cubic diamond (C), O at a substitutional site neighboring Ge at a substitutional site, charge -1, spin 1/2, about C1 symmetry, nucleus: C with 3 C at 1.47 to 1.55 Å and 1 Ge at 2.24 Å, 2.94 Å from the atom with the most spin / r2SCAN on HSE06 geometries (remark: in a test radical the isotropic part was over 25% off the all-electron value) / A_iso(¹³C): 32.7 MHz / ¹³C anisotropic hyperfine parameter b (A∥ = a + 2b): 5.27 MHz
4H-SiC, Si vacancy neighboring a substitutional S impurity at the C site, 4H polytype, charge -1, spin 1/2, on the hexagonal site of C and the quasi-cubic site of Si, about C1 symmetry, nucleus: C with 4 Si at 1.88 to 1.90 Å, 2.9 Å from the atom with the most spin / r2SCAN on HSE06 geometries (remark: in a test radical the isotropic part was over 25% off the all-electron value) / A_iso(¹³C): 20.9 MHz / ¹³C anisotropic hyperfine parameter b (A∥ = a + 2b): 4.50 MHz